Computed values

Calculations on a (001) slab of InSe [Pnnm] (10.3 Å film) with LAK (remark: doubtful: it includes the strain energy of another functional's geometry) yield a surface energy of 0.47 J/m².
Calculations on a (110) slab of NaI [Fm-3m] (11.3 Å film) with r2SCAN (remark: doubtful: it includes the strain energy of another functional's geometry) yield a surface energy of 0.24 J/m².
With LDA, we obtain for a (11-20) slab of CaMg2Bi2 [P-3m1] (9.6 Å film) (remark: doubtful: it includes the strain energy of another functional's geometry) a surface energy of 0.65 J/m².
With MACE-MPA-0 (machine-learned potential), we obtain for the (100) surface of NbW2Mo2 [C2/m] (19.6 Å film) a surface energy of 3.73 J/m².
Calculations on the (110) surface of NiCu [Pm-3m] (4.0 Å film) with MACE-MPA-0 (machine-learned potential) yield a surface energy of 1.44 J/m².
With PBEsol, we obtain for the (100) surface of Ti2NbN3 [C2/m] (6.5 Å film) (remark: doubtful: it includes the strain energy of another functional's geometry) a surface energy of 1.54 J/m².
With MACE-MPA-0 (machine-learned potential), we obtain for a (010) slab of FeCoAs2 [Pmn2_1] (10.4 Å film) a surface energy of 1.74 J/m².
With SevenNet-0 (machine-learned potential), we obtain for a (100) slab of ordered Cs0.5Rb0.5O [Imm2] (6.3 Å film) a surface energy of 0.32 J/m².
Calculations on a (110) slab of RhNiAl2 [P4/mmm] (4.1 Å film) with optB88-vdW (remark: doubtful: it includes the strain energy of another functional's geometry) yield a surface energy of 1.90 J/m².
Calculations on the (100) surface of Rb2PtS2 [Immm] (5.5 Å film) with PET-MAD-S 1.6 (machine-learned potential) yield a surface energy of 0.94 J/m².
With PBEsol, we obtain for a (100) slab of Ag2InN2I [I-4m2] (4.3 Å film) a surface energy of 0.63 J/m².
Calculations on a (001) slab of ReCoSi2 [P2_1] (14.0 Å film) with LDA (remark: doubtful: it includes the strain energy of another functional's geometry) yield a surface energy of 2.97 J/m².
With revPBE+D3(BJ), we obtain for the (100) surface of SrAu2As2 [P4/nmm] (9.0 Å film) (remark: doubtful: it includes the strain energy of another functional's geometry) a surface energy of 1.07 J/m².
Calculations on a (100) slab of ordered Ga0.5Al0.5N [P-4m2] (4.7 Å film) with SevenNet-0 (machine-learned potential) yield a surface energy of 1.93 J/m².
With rev-vdW-DF2, we obtain for a (010) slab of BaAg2TiS4 [I222] (3.5 Å film) (remark: doubtful: it includes the strain energy of another functional's geometry) a surface energy of 0.39 J/m².
Calculations on the (0001) surface of C40 TaSi2 [P6222] (8.8 Å film) with PET-OMAD-S (machine-learned potential) yield a surface energy of 2.27 J/m².